formula  symmetry  case  theory  remark  result
Sn2FeY6  P-62m  -  DFT (PBEsol)  -  E_f -0.45 eV atom⁻¹
ordered Hf1.5Zr0.5CS  P3m1  S_{C}⁰ (next to 3 Hf and 3 Zr), periodic cell with 32 atoms  DFT (r2SCAN)  -  average nearest-neighbor outward relaxation at the defect site 0.154 Å; largest displacement magnitude among host-lattice atoms 0.164 Å
AlIn2La6  P-62m  (10-10) surface plane, film 14.6 angstroms in thickness  PET-MAD-S 1.6 (machine-learned potential)  -  surface energy σ 0.88 J/m²
VO2  Imma  -  hybrid DFT (HSE06)  -  net spin magnetic moment per cell 8 μ_B; largest local spin magnetic moment μ_spin 0.897 μ_B
ordered Sn0.4Ge0.6Se0.8Te0.2  Cm  -  DFT (PBEsol)  -  GH 25.90 GPa; polycrystalline Young's modulus (Hill) 64.65 GPa; Poisson's ratio νH in the Hill approximation 0.248; longitudinal wave velocity of the polycrystalline aggregate 3.576 km s⁻¹; shear sound speed (polycrystalline) 2.070 km s⁻¹; θD^el 234.9 K
ordered Mg0.375Zn0.625Se0.5Te0.5  Pm  V_{Te}⁰ (site 2 of 4), periodic cell with 32 atoms  hybrid DFT (HSE06)  -  calculated widest DOS gap near the Fermi level EF 1.927 eV; calculated energy of the lowest unoccupied state relative to the highest occupied state 1.927 eV
MgZn6S3Te4  Cm  P substituting for Te (site 3 of 4), 1 in 12  r2SCAN+D3(BJ)  doubtful  ΔE_sub 1.10 eV
RuTaBaAs2  I-4m2  Sn_{As}, sublattice concentration 1/10  PET-OMAD-S (machine-learned potential)  -  ΔE_sub 1.43 eV
ordered Cd0.2Hg0.8S0.2Se0.8  Imm2  (010) surface plane, film 8.6 angstroms in thickness  optB88-vdW  doubtful: it includes the strain energy of another functional's geometry  surface energy σ 0.36 J/m²
NbMoCr2N2  P4mm  -  DFT (PBEsol)  -  electronic DOS in a window of about ±0.4 eV centered on the Fermi energy 0.489 states/eV per atom
Pt2CaGeSi  P4/nmm  (100) surface plane, film 8.5 angstroms in thickness  PET-OMAD-S (machine-learned potential)  -  surface energy σ 0.95 J/m²
CaZnGe  P63/mmc  (11-20) surface, 4.2 Å film  HSE12  doubtful: it includes the strain energy of another functional's geometry  surface energy σ 1.00 J/m²
Al8Cu4Zr  Immm  V_{Cu}⁰, 26-atom supercell, elemental reference states  OFR2  doubtful: it includes the strain energy of another functional's geometry  ΔEf 0.76 eV
ScBiSe3  P21/m  (100) surface, 13.0 Å film  WC  -  conduction band minimum below the vacuum level 5.25 eV
Rb2AgBiCl6  I4/m  (100) surface, 14.6 Å film  DFT (PBEsol)  -  conduction band minimum below the vacuum level 3.86 eV
Cr2Mo  P6_3/mmc  Cr_{Mo}⁰, in the chromium-rich limit, using a cell of 36 atoms  r2SCAN+rVV10  -  ΔEf 1.26 eV
Rb2VF2Cl4  C2/m  (110) surface, 22.4 Å film  hybrid DFT (HSE06)  -  mean NN distance 2.342 Å; height difference between the highest and lowest nuclei in the film 20.42 Å; minimum distance between any two atoms 1.765 Å
double perovskite BiLuSr2O6  -  Y_{Lu}, sublattice concentration 1/4  DFT (r2SCAN)  -  unit cell dimension a 5.867 Å; length of lattice vector b 5.963 Å; c 10.19 Å; average distance from the dopant site to its 6 nearest neighbors 2.228 Å; atomic volume change ΔΩ/Ω0 0.580 %
ZnCu2GeS2Te2  Fmm2  -  DFT (PBEsol)  -  optical reflectance for 589 nm light 29.69 %; 589 nm refractive index 3.215; k (589 nm) 0.723; 193 nm refractive index 1.809; k (193 nm) 2.180
ordered GaP0.2As0.8  I-4m2  (100) surface plane, film 4.0 angstroms in thickness  DFT (r2SCAN)  -  conduction band minimum below the vacuum level 3.60 eV
GaInCdSe2Te2  C2  Ga_{In}⁰, periodic cell with 35 atoms  LC-ωPBE+SOC  -  calculated widest DOS gap near the Fermi level EF 5.887 eV; calculated energy of the lowest unoccupied state relative to the highest occupied state 5.887 eV
Al2SrTe4  I422  (100) surface plane, film 12.3 angstroms in thickness  DFT (PBEsol)  -  ionization potential (IP) 5.51 eV
HgRb2GeSe4  I-4  -  mBEEF  -  calculated energy band gap 1.55 eV
Cd7S6Se  P1  Zn substituting for Cd (site 4 of 7), 1 in 14  DFT (PBEsol)  -  ΔE_sub -0.25 eV